formula, symmetry, system, method, remark, electron effective mass m* [m_e], experimental value
aluminum monoxide, "Imm2, No. 44", -, HSE06, doubtful, 0.68, -
CdLiCsSe2, "Cm, No. 8", -, PBEsol, doubtful: it relaxed to a cell whose proportions differ from the given one's by over 8%, 0.21, -
Zn5MgO6, "C222, No. 21", -, vdW-DF-cx, -, 0.19, -
oxygen difluoride, "Pnma, No. 62", at a pressure of 2 GPa, rev-vdW-DF2, -, 1.89, -
K3BBi2, "C2/c, No. 15", -, WC, -, 0.34, -
Ba3ZnP2O, P4/mmm, -, HLE17, doubtful, 0.62, -
Pb3Hg2S4Te, Imm2, on the lattice of Cd3Hg2S4Te, r²SCAN, -, 0.42, -
hexagonal cadmium sulfide, -, uniaxially strained by +0.5% along [1-100], PBEsol+D3(BJ), -, 0.11, unstrained CdS (P63mc): electron mass = 0.2 m_e (at Γ)
Al2SSe2, "I41md, No. 109", at a pressure of 1 GPa, GLLB-SC, -, 0.43, -
Mg7CdS6Se2, "P3m1, No. 156", "(0001) biaxial strain, ε = +2%", PBEsol, -, 0.24, -
CdZrF6, Cmme, -, r²SCAN, -, 0.68, -
C6H8Cl6Cu2N4, "P-1, No. 2", "-2.4% equibiaxial strain in (001), other strain components zero", r²SCAN+D3(BJ), not the ground state; doubtful, 2.82, -
ScNaTe2, "R-3m, No. 166", -, r²SCAN, -, 0.63, -
Mg2GeO4, I4/mmm, at 16 GPa, vdW-DF-cx, -, 0.32, -
In7N2P5, "I-4m2, No. 119", -, LAK, -, 0.05, -
GaInS2Se, "Cmc21, No. 36", -, r²SCAN+D3(BJ), -, 0.21, -